Calculated properties

At the DFT-PBEsol level, In4HgSe3 (space group Pmn21) (remark: without LO-TO splitting) shows a maximum zone-center phonon frequency (no LO-TO splitting) of 178 cm⁻¹.
At the rigid-ion Morse (force field) level, Sc2TiO5 (space group Cmcm) (remark: without LO-TO splitting) shows a maximum zone-center phonon frequency (no LO-TO splitting) of 871 cm⁻¹.
At the DFT-PBEsol level, Mo3CoNi2Si3 (space group Imm2) (remark: without LO-TO splitting) shows a maximum zone-center phonon frequency (no LO-TO splitting) of 363 cm⁻¹.
At the PET-MAD-S 1.6 (machine-learned potential) level, Sc6PtSe5 (space group C2/m) (remark: without LO-TO splitting) shows a maximum zone-center phonon frequency (no LO-TO splitting) of 218 cm⁻¹.
According to PET-OMat-S (machine-learned potential), Ag5Al6 (space group C2/m) (remark: without LO-TO splitting) has a maximum zone-center phonon frequency (no LO-TO splitting) of 307 cm⁻¹.
At the DFT-PBEsol level, Sr2TiO3F2 (space group P4/nmm) (remark: without LO-TO splitting) shows a maximum zone-center phonon frequency (no LO-TO splitting) of 878 cm⁻¹.
At the vdW-DF3-opt2 level, Ca2TeCl2 (space group P-3m1) (remark: without LO-TO splitting) shows a maximum zone-center phonon frequency (no LO-TO splitting) of 227 cm⁻¹.
At the PET-OMat-S (machine-learned potential) level, Pt2NiAgAl6 (space group P3m1) (remark: without LO-TO splitting) shows a maximum zone-center phonon frequency (no LO-TO splitting) of 368 cm⁻¹.
At the SevenNet-0 (machine-learned potential) level, Zr4GaSi (space group P4/mcc) (remark: without LO-TO splitting) shows a maximum zone-center phonon frequency (no LO-TO splitting) of 330 cm⁻¹.
According to DFT-PBEsol, Y3Cu2In3 (space group P-62m) (remark: without LO-TO splitting) has a maximum zone-center phonon frequency (no LO-TO splitting) of 169 cm⁻¹.
At the DFT-PBEsol level, trirutile ZnTa2O6 (remark: without LO-TO splitting) shows a maximum zone-center phonon frequency (no LO-TO splitting) of 875 cm⁻¹.
According to EAM (force field), Co3Ag3Cu (space group R3m) (remark: without LO-TO splitting) has a maximum zone-center phonon frequency (no LO-TO splitting) of 270 cm⁻¹.
According to MACE-MPA-0 (machine-learned potential), TiTaO4 (space group P21/c) (remark: without LO-TO splitting) has a maximum zone-center phonon frequency (no LO-TO splitting) of 662 cm⁻¹.
According to SevenNet-0 (machine-learned potential), Bi2SeO6 (space group Ccce) (remark: without LO-TO splitting) has a maximum zone-center phonon frequency (no LO-TO splitting) of 796 cm⁻¹.
At the PET-OMat-S (machine-learned potential) level, HfTa4Si3 (space group I4/mcm) (remark: without LO-TO splitting) shows a maximum zone-center phonon frequency (no LO-TO splitting) of 407 cm⁻¹.
According to DFT-r2SCAN, Ir4CoAl5 (space group P4/mmm) (remark: without LO-TO splitting) has a maximum zone-center phonon frequency (no LO-TO splitting) of 462 cm⁻¹.